Computed values

PET-MAD-S 1.6 (machine-learned potential) gives ordered Cd₀.₅Mg₀.₅S₀.₇₅Se₀.₂₅ in Amm2 an isotropic shear modulus μ (Hill approximation) of 18.01 GPa, a Young's modulus (Voigt–Reuss–Hill average) of 48.81 GPa, an isotropic Poisson ratio (VRH) of 0.355, a longitudinal wave speed cL in a polycrystal of 4.622 km/s, an aggregate shear-wave velocity VS of 2.189 km/s and a θD from elastic constants of 251.5 K.